DFT results

According to harmonic transition-state theory on optB88-vdW//rev-vdW-DF2, the reaction MoO2(acac)2* → MoO2(CH3C(O)CC(CH3)O)(acac)* + H* on Mo(110) precovered with 9.1 CO per nm² (1.75 nm² cell, acac: acetylacetonate) (remark: the same calculation in rev-vdW-DF2 missed its lab check on clean surfaces' barriers; may be too fast, as any rise to the separated fragments isn't counted) has a log10 k<sub>f</sub>(200 °C) in s⁻¹ of 3.6, a log10 k<sub>f</sub>(300 °C) in s⁻¹ of 5.2, a log10 k<sub>f</sub>(400 °C) in s⁻¹ of 6.3 and a log10 of the reactive sticking probability at 300 °C, assuming no blocking by the layer of 0.0.

At the RPBE//r2SCAN+rVV10 level, the reaction SnH3* + H* → SnH2* + H2(g) (elimination from an adsorbed fragment; the group's H leaves with the other site's H) at two bonded surface atoms (Ge-SnH3 and Ge-H) on otherwise hydrogen-covered (110) surface of silicon (periodic cell with a 1.25 nm² cross section) (remark: not checked against measurements; the path's product lies well above the lowest) shows a ΔE‡_rev (adsorbed products → TS) of 0.27 eV.

According to DFT (r2SCAN), Co interstitial at the perfect 60° dislocation in elemental silicon (Si) [#227] (Burgers vector 1/2⟨110⟩, line along ⟨110⟩, glide plane (111), core structure: glide set, with a 5/7 ring and its core atoms paired along the line, one defect per 15.4 Å of line) (remark: this method missed its lab check) has a defect–dislocation binding energy for q = 0, positive for attraction of 0.72 eV.

According to r2SCAN on r2SCAN+rVV10 geometries, a C atom (bonded to 2 O and C) of intact adsorbed acetic acid on bare Cu(100) (coverage 0.99 per nm²) has a Bader charge on C in the ground state of 1.58 e, a final-state partial charge on C from Bader analysis, including the charge of the core hole of 0.35 e and a ΔN<sub>Bader</sub> of the adsorbate (core-hole state minus ground state, overestimates charge transfer) of 0.96.

According to rev-vdW-DF2, SiH<sub>3</sub>SiH<sub>2</sub>/Ir(211) precovered with hfac at a density of 1.6 nm⁻² (1.82 nm² cell, hfac: hexafluoroacetylacetonate) (remark: a bond is so stretched that an adsorbate may be little more than its pieces) has a net charge of the adsorbed species by Bader analysis of 0.71 e, a work-function difference between the surface with and without the adsorbate of -0.17 eV and a maximum harmonic vibrational wavenumber of the adsorbate of 2164 cm⁻¹.

At the LAK on r2SCAN geometries level, a Ga atom (bonded to 5 O; 3.41 Å from the defect) at interstitial H (charge -1; as a hydroxyl; nearest metals Ga at 2.4 Å, Ga at 2.7 Å, In at 2.7 Å, Ga at 2.8 Å and In at 3.2 Å) in amorphous In-Ga-O with In:Ga = 1:5 (remark: such values missed their lab check; a learned potential made the glass; it may ionize in a larger cell; metals trap two of the electrons, and in HSE06 such forms are almost never as stable as charge +1) shows a nuclear quadrupole coupling constant C_Q of ⁷¹Ga of 22.9 MHz.

According to r2SCAN ΔSCF on r2SCAN+rVV10 geometries, a Cl atom (bonded to Mo) of intact adsorbed MoO2Cl2 on hydroxylated (-111) surface of monoclinic HfO<sub>2</sub> (2.3 terminal OH/nm², 2.3 bridging OH/nm², 2.3 H<sub>2</sub>O/nm²) (surface coverage 0.76 nm⁻²) (remark: its lab check passed, but had no case like this; a bond of the surface opens) has a Cl 2p3/2 binding energy (referenced to the vacuum level of the adsorbate-free surface, calibrated to one measured line) of 203.77 eV.

According to DFT (r2SCAN), Zn at the Σ9 (114)[1-10] symmetric tilt grain boundary in fcc Rh (one solute atom per 1.23 nm²) (remark: this method missed its lab check) has a segregation energy at the most stable site, relative to a substitutional site in bulk Rh (negative = favorable segregation) of -0.28 eV.

At the HSE06 on r2SCAN geometries level, an O atom (bonded to 3 In and 1 Zn; 3.46 Å from the defect) at an O vacancy holding one H (charge +1; as H on metal; the missing O was bonded to 4 In; nearest metals In at 2.0 Å, In at 2.3 Å, In at 2.5 Å, In at 2.9 Å and Zn at 3.4 Å) in amorphous In-Zn oxide (In:Zn = 5:1) (remark: such values missed their lab check; a learned potential made the glass) shows a ¹⁷O NMR quadrupolar coupling parameter C_Q of 2.76 MHz.

At the rev-vdW-DF2 level, the reaction Ru(dmpd)2* → Ru(CH3C(CH)CHC(CH2)CH3)(dmpd)* + H* on Ru(0001) precovered with 1.3 dmpd per nm² (1.59 nm² cell, dmpd: 2,4-dimethylpentadienyl) shows a d<sub>TS</sub>(C-H), breaking bond of 1.54 Å, a modulus of the imaginary harmonic frequency of the transition structure on a rigid slab of 822 cm⁻¹, a Bader charge on the adsorbate in the transition state (net) of -0.42 e and a zero-point energy correction to the forward activation energy of -0.17 eV.

According to RPBE, a Ga dangling bond (backed by two As and one O) near the interface of Al2O3 on cation-terminated In0.5Ga0.5As(001) (0.5 Å into the In0.5Ga0.5As from interface 2, the lower cation-terminated (001) face of In0.5Ga0.5As against Al2O3, total charge 0, reaction: Ga-F + H2O → Ga-OH + HF) (remark: one path at one site in one model; an end point may not be fully relaxed; more than one step, with one saddle converged; the path dips below its start; not checked against measurements) has a ΔE‡ (forward) of 0.45 eV.

At the rev-vdW-DF2 level, the reaction SiH3N(CH3)2* → SiH2N(CH3)2* + H* on Si-terminated IrSi(011) (axes b < a < c) precovered with 2.5 CH2CHCH2 per nm² (simulation cell of 1.57 nm² in the surface plane) (remark: this method missed its lab check on clean surfaces' barriers; the layer rearranges into a higher form than its reference, and a lower one may exist; any barrier to entering the layer is left out) shows an energy of the activated complex relative to the reactant in the gas phase of -0.29 eV.